BaAgAuGeSe4 (C2) / r2SCAN+rVV10 and r2SCAN / elastic modulus c44: 11.5 GPa / elastic modulus c55: 13.7 GPa / elastic modulus c66: 11.2 GPa / elastic modulus c15: -15.2 GPa / elastic modulus c25: -0.4 GPa / elastic modulus c35: -11.0 GPa
Ga₃SiCN₃ (Pm) / r2SCAN meta-GGA / elastic modulus c11: 452 GPa / elastic modulus c12: 83.0 GPa / elastic modulus c13: 88.5 GPa / elastic modulus c22: 402 GPa / elastic modulus c23: 125 GPa / elastic modulus c33: 399 GPa